Calculated properties

skutterudite FeSb3 by HSE => net moment 0.3 μB/atom
Fe (I4/mmm), -1% equibiaxial strain in (001) by r²SCAN => net moment 0.0 μB/atom; vs expt.: Fe (bct, I4/mmm): saturation moment per atom = 2.2 μB (40 K, 0.8 nm film on MgO(001), Au capped, polarised neutron reflection)
Fe3Pd (C2/m) by GGA-PBEsol => net moment 2.1 μB/atom
Zr11VO24 (Pmm2), (001) plane strained biaxially by +3%, remaining dimensions unchanged by HSEsol => net moment 0.0 μB/atom
KLaCr2O6 (P4/mmm), at p = 4 GPa by HSE => net moment 0.4 μB/atom
FeNi (P4/mmm), cell parameters taken from FePd by GGA-PBE => net moment 1.7 μB/atom; vs expt.: unstrained Fe0.5Ni0.5 (alloy, Fm-3m): saturation moment per atom = 1.56 μB (single crystal, 300 K, disordered, volume magnetization)
Li2CoMn3O8 (R3m), +0.5% biaxial strain in the (0001) plane by BLYP+U => net moment 0.4 μB/atom
VCl2 (C2/m), +2.25% equibiaxial strain in (001) by optB88-vdW => net moment 0.0 μB/atom